DFT results

Within GGA-PBEsol, C2 Mg1 (#136) ((001) biaxial strain, ε = +1%) (remark: without LO-TO splitting) is found to have a top zone-centre optical mode of 1915 1/cm.
Within GGA-PBEsol, Al1 V1 (#8) is found to have an electron-phonon coupling strength λ of 0.524 and an electronic mean free path ℓ at 300 K of 2.306 nm.